DFT results

crystal	space group	functional	result
RhSnS	No. 14	DFT (r2SCAN)	energy above the convex hull 0.0 meV/atom; cohesive energy 4.49 eV/atom; mass per unit volume 7.49 g/cc; formation enthalpy with spin-orbit coupling -0.605 eV/atom
ordered Mg0.5Cd0.5Se0.5S0.5	No. 156	r2SCAN+rVV10	energy above the convex hull 64 meV/atom; cohesive energy 3.38 eV/atom; mass per unit volume 4.05 g/cc